Computed values

| Crystal | System | Method | Remark | Result |
|---|---|---|---|---|
| monoclinic (P21/c) Hf0.5Zr0.5O2 with Be on 3.12% of the cation sites and compensating vacancies on 1.56% of the O sites | stress-free, one quasi-random Zr16Hf15BeO63 cell | PBEsol | - | mean static dielectric constant at fixed strain 19.0; smallest principal component of the clamped static dielectric tensor 15.8; intermediate principal value of the clamped static dielectric tensor 20.0; highest principal component of the static clamped-strain permittivity 21.3 |
| Lu-substituted m-phase Hf0.5Zr0.5O2 (P21/c) with a Lu cation fraction of 6.25% and a compensating O-vacancy fraction of 1.56% | epitaxially strained to the (111) plane of the polar phase at 0% biaxial strain, in its own lowest-energy orientation, single Hf15Zr15Lu2O63 SQS | LDA | not checked against measurements; the monoclinic phase is strongly distorted | mean static dielectric constant at fixed strain 24.9; clamped out-of-plane static permittivity, long axis ≈55° and twofold axis ≈55° from the film normal, normal within its acute angle 23.0; mean electronic dielectric constant 5.08; smallest principal component of the clamped static dielectric tensor 17.2; intermediate principal value of the clamped static dielectric tensor 23.8; highest principal component of the static clamped-strain permittivity 33.8 |